| crystal | symmetry | case | functional | remark | result |
|---|---|---|---|---|---|
| orthorhombic InAl$_{2}$As$_{3}$ | Imm2 | (010) surface plane, 12.4 Å film | SCAN | doubtful: it includes the strain energy of another functional's geometry | specific surface energy 0.85 J/m² |
| tetragonal ordered Cu$_{2}$Sb$_{0.75}$As$_{0.25}$ | P4mm | neutral arsenic antisite on the antimony site (As$_\text{Sb}$) (site 3 of 3), 24-atom cell | GGA-PBEsol | - | average displacement of first-nearest-neighbor atoms away from the defect site -0.058 Å; largest host-atom relaxation distance 0.216 Å |
| rhombohedral MgO | R$\bar{3}$m | neutral interstitial oxygen (O$_\text{i}$), under -2.4% of biaxial strain in the (111) plane, 32-atom cell | GGA-PBE | - | largest host-atom relaxation distance 0.688 Å |
| hexagonal Sc$_{3}$NSe$_{3}$ | P$\bar{6}$2m | - | PBE+D3(BJ) | - | lattice parameter along the a axis 6.656 Å; c lattice constant 3.559 Å |